First-principles data

Compound, Space group, Case, Method, Remark, Result
yttrium lutetium tantalum oxide (YLuTa2O8), C2, -, r²SCAN, -, volume per atom 12.1 Å³ per atom
lithium rhodium cobalt oxide (LiRh3Co2O8), R3m, -, PBE+U, -, volume per atom 10.8 Å³ per atom
BeCe2As2Te, P-6m2, -, GGA-PBEsol, -, maximum spin magnetic moment on a single atom 0.879 Bohr magnetons
cadmium cobalt oxide (CdCo3O4), Pm, -, CHGNet 0.3.0 (machine-learned potential), not the ground state, bulk modulus B0 91 GPa
Cd2SeTe, P-4m2, -, HSEsol, -, calculated energy gap 1.26 eV
CsInSeTe, Pmm2, -, GGA-PBE, -, volume per atom 44.5 Å³ per atom
NbOBr3 (niobium oxide tribromide), C2/m, keeping the PaOBr3 lattice, rVV10, doubtful, hole effective mass (harmonic mean over directions) 3.610 m0
gamma-TiAl, P4/mmm, -, r²SCAN, -, frequency of the lowest Γ-point optical mode (negative values denote imaginary frequencies) 280.8 cm⁻¹
lanthanum titanium iron silicide (LaTiFe4Si4), C2/m, -1.5% uniaxial strain parallel to [010], GGA-PBE, doubtful, maximum spin magnetic moment on a single atom 0.231 Bohr magnetons
MoReS4, Cm, -2.4% uniaxial strain along [010], PBE+D3(BJ), -, "mean density of states in a window of roughly ±0.2 eV centred on EF 0.411 states/eV per atom; ΔE vs. the undeformed cell 5.517 meV/atom; σ (uniaxial, tension positive) -4.513 GPa"
cesium sodium beryllium fluoride (CsNaBeF4), P63, -, MS2, doubtful: it includes the strain energy of another functional's geometry, ΔEf -3.03 eV per atom
BaSi, Cmcm, at 0.5 GPa, GGA-PBEsol, -, mean density of states in a window of roughly ±0.2 eV centred on EF 0.334 states/eV per atom